First-principles data

rev-vdW-DF2 gives the reaction AlH3(N(CH3)3)* → AlH3* + N(CH3)3* on Al-terminated RuAl(100) precovered with 22.3 Ru per nm² (surface cell area 1.07 nm²) (remark: this method missed its lab check on clean surfaces' barriers; the layer has a lower arrangement that the search missed; the program warned about an electronic state; the layer is metastable) an energy of the transition state relative to the gas-phase reactant of -3.99 eV and an energy of the transition state less that on the clean surface, both relative to the gas of -2.63 eV.